Calculated properties

We ran r2SCAN meta-GGA on DyFeB4 (Pbam) and found that its DOS at EF is 0.20 per eV per atom.

When Er1 Zn5 (P63/mmc) is calculated with r2SCAN meta-GGA, the DOS at EF is 0.25 per eV per atom.

When La2 Si6 Zn3 (Cmcm) is calculated with r2SCAN meta-GGA, the DOS at EF is 0.24 per eV per atom.

When In1 Sn1 Te3 (C2/m) is calculated with r²SCAN+rVV10, the DOS at EF is 0.27 per eV per atom.